Calculated properties

When HfO2 in the tetragonal P42/nmc phase with 12.5% aluminum and 6.25% tungsten substitution on the cation sublattice (unstressed, disorder represented by a single Hf26Al4W2O64 quasirandom cell) is calculated with r2SCAN+rVV10 (remark: not checked against measurements; the tetragonal cell is distorted, and is tetragonal only on average), the mean optical permittivity is 4.66.